Calculated properties

amorphous SiO2 with 4.1 OH per nm², reaction MeSH → SMe* + H* (by S-H scission, opening one of the surface's Si-O bonds; MeSH = methanethiol), 1.45 nm² cell / r2SCAN+rVV10 (remark: one patch of a glass that a learned potential made; the slab has a lower form) / length of the new H-O bond in the product: 0.97 Å / length of the new S-Si bond in the product: 2.11 Å
Al at a (10-13)[1-210] STGB in hcp Ru, substitutional at Ru site, 1.5 solute atoms/nm² / PBEsol + Landauer transport (remark: the same calculation in r2SCAN missed its lab check on pure metals' clean boundaries; may not be converged) / specific resistance added to the clean boundary's: 0.087 fΩ m² / specific resistance: 0.408 fΩ m² / mean electron reflection probability: 41.7 % / Landauer conductance per area: 1.022 ×10¹⁵ S/m²